Simulation summary

With r2SCAN+U+rVV10, we obtain for BaMnO2At (Cmcm) a conduction-band density-of-states effective mass of 6.1 m_0, a CB effective density of states at 300 K of 3.8e+20 per cm³, a ΔE to next CB (same spin) of 0.47 eV, a hole effective mass of 0.98 m_0, a mdh* of 5.6 m_0 and a valence band effective density of states Nv at 300 K of 3.3e+20 per cm³.
With r2SCAN, we obtain for BaYMg2 (P4/mmm) a number of electrons in occupied 5p states per Ba atom of 6.0, an EF-referenced center of mass of the occupied Ba 5p partial DOS of -14.20 eV, a number of electrons in occupied 4d states per Y atom of 2.6 and an EF-referenced center of mass of the occupied Y 4d partial DOS of -1.04 eV.